Calculated properties

* TiNbCN (space group R3m), (11-20) surface plane, 9.3 Å slab: DFT (PBE) work function 3.56 eV
* gallium aluminum arsenide Ga2AlAs3 (space group P3m1): DFT (PBE) volume 23.8 Å³/atom
* Ga2Al4P2SbAs3 (space group P1): DFT (r2SCAN) density 3.954 g/cm³, mean distance to the nearest neighbour 2.416 Å, lattice constant a 6.958 Å, lattice constant b 6.959 Å, lattice constant c 6.962 Å, mean distance from As to its 4 nearest neighbours 2.464 Å
* calcium zinc oxide Ca4ZnO5 (space group I4/m), (110) surface plane, 5.3 Å slab: rigid-ion Morse (force field) surface energy 1.28 J/m2
* Mg2ZnO3 (space group Immm), (010) surface, 4.3 Å film: DFT (PBE) electron affinity 2.83 eV
* wurtzite magnesium sulfide, (10-10) surface plane, 13.9 Å slab: HSE06@PBE calculated smallest direct gap 4.294 eV
* diamond-cubic germanium (space group Fd-3m), (111) surface plane, 16.4 Å film with H-terminated surfaces: PBE+rVV10L ionization energy 4.40 eV
* cobalt nickel silicide CoNiSi4 (space group R-3m), (11-20) surface plane, 5.7 Å slab: DFT (PBEsol) mean distance to the nearest neighbour 2.291 Å, distance between the film's outermost nuclei 3.826 Å, shortest distance between two atoms 2.274 Å